Crystal	Symmetry	Functional	Remark	ρ_a(673 K), phonon-limited [μΩ-cm]	ρ_ph along the c axis at 673 K [μΩ-cm]	Average electrical resistivity over crystal directions at 673 K, phonon scattering only [μΩ-cm]
Pt2CuIn	P4/mmm, tetragonal	PBEsol + Boltzmann transport	the same calculation in r2SCAN missed its lab check	20.3	12.4	16.8